Simulation summary

Si(NHSiH3)3-NH2 + H3PO4 reaction in water (Si–N bond breaking, silicon nitride cluster model), 3 additional explicit H₂O, etchant at 1 mol L⁻¹, associative reaction path; LC-ωPBE-D3(BJ)/SMD//B3LYP-D4 (remark: this method missed its lab check); G(reactant complex) − G(separated reactants) at 25 °C -7.1 kJ mol⁻¹; free energy of the Si–O bond-forming transition state TS1 relative to the isolated reactants at 25 °C 14.9 kJ mol⁻¹; Gibbs free energy at 25 °C of adduct intermediate Int1 referenced to the infinitely separated reactants -27.6 kJ mol⁻¹; free energy of the hydrogen-transfer transition state TS2 with respect to the isolated reactants at 25 °C -26.5 kJ mol⁻¹; G_rel of intermediate 2 (adduct, 25 °C, reference: reactants at infinite separation) -39.0 kJ mol⁻¹; ΔG‡ for Si-N bond cleavage via TS3 measured from the separated reactants at 25 °C -6.4 kJ mol⁻¹
aqueous oxidation of the Si-H bond of Si(OSiH3)(SiH3)(OH)-H (a cluster model of silicon with oxygen) by H2O2, 3 additional explicit water molecules, 1 M etchant, stepwise oxidation; ωB97M-V/SMD//B3LYP-D4 (remark: this method missed its lab check); G(reactant complex) − G(separated reactants) at 25 °C 26.7 kJ mol⁻¹; Gibbs energy of the addition intermediate at 25 °C measured from the isolated reactants 62.4 kJ mol⁻¹; Gibbs free energy of TS2 (H–O formation, Si–H and O–O cleavage, H transfer) relative to the separated reactants at 25 °C 119.0 kJ mol⁻¹; free energy of the product complex with respect to the isolated reactants at 25 °C -435.2 kJ mol⁻¹
aqueous Si(OH)F2-OSiH3 + F⁻ reaction (Si–O cleavage, SiO2 cluster model), 3 additional explicit H₂O, etchant at 1 mol L⁻¹, associative reaction path; r²SCAN-D4/SMD//B3LYP-D4 (remark: this method missed its lab check); G(reactant complex) − G(separated reactants) at 25 °C 3.0 kJ mol⁻¹; Gibbs free energy at 25 °C of adduct intermediate Int1 referenced to the infinitely separated reactants -17.4 kJ mol⁻¹; Gibbs energy at 25 °C of the second transition state, where the silicon–oxygen bond forms, referenced to infinitely separated reactants 10.3 kJ mol⁻¹; G_rel of intermediate 2 (adduct, 25 °C, reference: reactants at infinite separation) 9.0 kJ mol⁻¹; Gibbs free energy change at 25 °C from the separated reactants to the third transition state (2 H transfers) 40.5 kJ mol⁻¹; Gibbs energy ΔG at 25 °C of the third intermediate (an adduct) referenced to infinitely separated reactants 30.3 kJ mol⁻¹
aqueous cleavage of the Si-N bond of Si(OSi(OH)3)(OH)2-NHSiH3 (a cluster model of nitride with silica on it) by F⁻, 3 additional explicit H₂O, etchant at 1 mol L⁻¹, associative reaction path; ωB97M-V/SMD//B3LYP-D4 (remark: this method missed its lab check); G(reactant complex) − G(separated reactants) at 25 °C 1.4 kJ mol⁻¹; free energy of the Si–F bond-forming transition state TS1 relative to the isolated reactants at 25 °C 27.7 kJ mol⁻¹; Gibbs free energy at 25 °C of adduct intermediate Int1 referenced to the infinitely separated reactants 14.6 kJ mol⁻¹; ΔG‡ of TS2 (2 H transfers) measured from the separated reactants at 25 °C 55.4 kJ mol⁻¹; G_rel of intermediate 2 (adduct, 25 °C, reference: reactants at infinite separation) 24.3 kJ mol⁻¹; ΔG‡ for Si-N bond cleavage via TS3 measured from the separated reactants at 25 °C 31.7 kJ mol⁻¹